Calculated properties

We ran DFT-PBEsol on Ta5V3 in P4/mmm and found that its index of refraction n for 193 nm light is 1.246.
When CsLa2O4Rb in P-6m2 (-1% uniaxial strain parallel to [1-100]) is calculated with DFT-PBEsol (remark: doubtful), the conduction-band effective mass is 0.62 m_0.